DFT results

We ran PBEsol on the band of the Si-O stretch of OH bonded to Si (mixed with the motion of the slab's own bonds; the higher in wavenumber of 2 such; one mode per cell) at the reacting site before the step O-H* + SiH2I2 → O-SiH2I* + HI on amorphous SiO2 with 4.1 OH per nm² (1.5 nm² cell) (remark: one small patch, and a learned potential made the glass) and found that its mean bond distance of the stretching bonds is 1.629 Å. When the band of the antisymmetric C-H stretch of CH3 bonded to Si (2 modes per cell) at the reacting site after the step SiH3CH3(g) → SiH2CH3* + H* (at the two atoms of one dimer (bare Ge and bare Ge)) on otherwise hydrogen-saturated 2×1 silicon (001) surface (supercell cross-section 2.4 nm²) is calculated with r2SCAN+rVV10 (remark: the product may have lower forms), the mean bond distance of the stretching bonds is 1.093 Å and the k∥ (Cartesian, interatomic, along the bond) is 30.3 eV/Å². We ran PBEsol on the band of the symmetric N-H stretch of NH2 bonded to Si (one mode per cell) at the reacting site before the step N-MoF5* + NH3 → N-MoF4(NH2)* + HF (earlier: MoF6 binds at N-H and loses F as HF; one surface proton had also moved) on (0001)-oriented β-Si3N4 with 6.0 NH2 and 6.0 NH surface species per nm² (supercell cross-section 1.5 nm²) and found that its mean bond distance of the stretching bonds is 1.022 Å.